DFT results

HSE06+BSE gives LaO2 (C2/m) (remark: doubtful) a binding energy of the lowest direct exciton of 1.926 eV, an energy of the lowest bright exciton of 3.649 eV and a refractive index at 589 nm with excitons of 2.075.
HSE06+BSE predicts that orthorhombic TiO2 (Pna21, no. 33) (on the lattice of GeO2) has a binding energy of the lowest direct exciton of 1.196 eV, an energy of the lowest bright exciton of 4.494 eV and a refractive index at 589 nm with excitons of 2.092. When unstrained TiO2 (phase not stated) is measured, the refractive index is 2.71 (polymorph). When unstrained TiO2 (rutile, P42/mnm) is measured, the exciton binding energy is 4 meV (1.6 K, approximate, 1s exciton peak below main edge, wavelength-modulated optical absorption).